Computed values

When LiMgAlS3 (Cc) is calculated with r²SCAN, the cell volume per atom is 20.9 Å³/atom. When the Sc2SnO5(110) surface (Pnnm) is calculated with r²SCAN, the surface energy per unit area is 0.85 J m-2. We ran r²SCAN+rVV10 on BaTiN2 (P21/c) and found that its cell volume per atom is 17.7 Å³/atom. We ran GGA-PBEsol on Ba10La2Cu3O6N6 (Immm) and found that its shear modulus G is 32 GPa and its Young's modulus (Y) is 85 GPa. When the Mg3HfSn4I18(11-26) surface (P3) is calculated with r²SCAN, the surface energy per unit area is 0.10 J m-2. When Mg6TiO8 (Fm-3m) is calculated with r²SCAN, the heat of formation is -3.03 eV/atom. We ran r²SCAN on Eu4ZrN4 (R-3m) and found that its magnetization M is 0.00 μB/atom. When GaTi36O18 (P3m1) is calculated with DFT-LDA, the ρ is 5.36 g/cm3, the E_compound − E_competing phases is 88 meV atom⁻¹ and the N(EF) is 0.38 per eV per atom. We ran HSE on TiSiO2F4 (Cmme) and found that its calculated lowest direct bandgap is 3.97 eV, its ρ is 1.97 g/cm3 and its E_compound − E_competing phases is 78 meV atom⁻¹. We ran r²SCAN on Sr4Zn3Al2Si18 (P23) (no spin) and found that its cell volume per atom is 20.9 Å³/atom. We ran r²SCAN on AgCd3O4 (Pm-3m) and found that its cell volume per atom is 12.8 Å³/atom. We ran r²SCAN+rVV10 on Ca3Sc8In3S16 (C2/m) and found that its cell volume per atom is 21.9 Å³/atom. When the (0001) face of Ga3Al2O6(AsO4) (R-3) is calculated with HSE06, as a correction to r²SCAN+rVV10, the HSE06-calculated ionization energy (IE) is 10.56 eV and the electron affinity χ calculated with HSE06 is 6.75 eV. When Tl3VO4 (P63) is calculated with r²SCAN, the magnetization M is 0.00 μB/atom. We ran r²SCAN on the (01-12) surface of La4O4TeS (P-3m1) and found that its surface energy per unit area is 0.52 J m-2. When MgUHf22O24N16 (Pm) (gap: own, wavelength: 589, thickness: 500) is calculated with r²SCAN with independent particles and r²SCANh's gap, the spread in the absorption edge across light polarizations is 0.59 eV, the absorption coefficient at 589 nm is 0.00 per μm, the theoretical maximum solar cell efficiency for a film 500 nm thick is 4.0 % and the high-frequency dielectric constant ε∞ in the independent-particle approximation is 4.87.